Simulation summary

1. aqueous [NbF5(H2O)2], pentagonal bipyramidal, singlet: B3LYP-D4/C-PCM with no outer waters oxygen–hydrogen bond length for the most positive hydrogen 0.973 angstrom, zero-point energy (ZPE) 158.7 kJ/mol, number of atoms coordinated to Nb 7
2. Al_4 on single-layer WS₂, lowest form found, unreacted with the surface: rev-vdW-DF2 (remark: the same calculation in r2SCAN+rVV10 missed its lab check) Eb = [n E_adatom/slab − E_cluster/slab − (n − 1) E_slab]/n 0.79 eV, formation energy per atom relative to the bulk metal 1.37 eV, mean adsorption energy per atom relative to free atoms (positive = exothermic) 1.97 eV, dissociation energy into adsorbed 2-atom and 2-atom clusters 2.14 eV